Calculated properties

Formula; System; Method; Zero-point correction to the activation barrier (from an intermediate) [eV]; Zero-point correction to the transition-state energy (relative to the separated reactants) [eV]; Zero-point correction to the adsorption energy before reaction [eV]; Zero-point correction to the reaction energy (from the separated reactants to the product) [eV]
α-cristobalite SiO₂(101) with 4.9 single Si-OH groups per nm²; "reaction O-Fe(C5H5)* + O3 → O-Fe(C5H5O3)* (oxidant's insertion; following O-H* + FeCp2 → O-Fe(C5H5)* + CpH; the grafted Fe is bonded to one O and one OH of the surface), 1.63 nm² surface cell"; r²SCAN+rVV10; 0.01; 0.07; 0.06; 0.13